| Compound | Symmetry | Theory | Bulk elastic modulus [GPa] |
|---|---|---|---|
| ZnGa₃Al₄ | Imm2 | PET-OMAD-S (machine-learned potential) | 65 |